First-principles data

## ordered In₀.₅Al₀.₅Se(001) surface (space group C2/c, No. 15), 22.1 Å slab
PET-OMat-S (machine-learned potential) results
surface energy σ: 0.34 J/m^2

## Co₂Fe₃Ga (space group C2/m, No. 12)
DFT (r2SCAN) results
remark: doubtful: the cell and its end members may not have kept one structure
enthalpy of mixing ΔH_mix from the C2/m end members Co₅Ga and Fe₅Ga: -58.12 meV/atom

## AlCrCu (space group P4/nmm, No. 129), neutral copper on the aluminum site (Cu_Al), 24 atoms per supercell
DFT (r2SCAN) results
remark: doubtful: the cells may be in different spin or electronic states, so their differences needn't come from the stated change
DOS near EF (about ±0.4 eV): 0.324 states/eV per atom
spin polarisation of the electronic states near the Fermi level: 14.71 %
total magnetic moment per cell: 0.762 Bohr magnetons
largest atomic spin magnetic moment: 2.216 Bohr magnetons

## Ni₂Pd₅(100) surface (space group I4/mmm, No. 139), 4.0 Å slab
DFT-LDA results
DOS near EF (about ±0.2 eV): 2.012 states/eV per atom
spin polarisation of the electronic states near the Fermi level: -43.50 %
largest atomic spin magnetic moment: 0.932 Bohr magnetons